{"compound": "non-crystalline InGaZnO4", "system": "O atom (bonded to 1 In, 1 Ga and 1 Zn; 2.82 Å from the defect) at an O vacancy (charge 0; the missing O was bonded to 2 In and 1 Ga; nearest metals In at 1.4 Å, Ga at 1.7 Å, In at 2.2 Å, Ga at 3.7 Å and Ga at 3.7 Å)", "method": "HSE06 on r²SCAN geometries", "remark": "such values missed their lab check; a learned potential made the glass", "¹⁷O quadrupolar coupling constant C_Q [MHz]": 5.49}